We ran MACE-MPA-0 (machine-learned potential) on a neutral hydrogen interstitial defect (H_i) in copper(I) tetraiodomercurate(II) (Cu2HgI4) [P-42m, no. 111] (28-atom supercell, referenced to the pure elements) and found that its formation energy is 0.6 eV.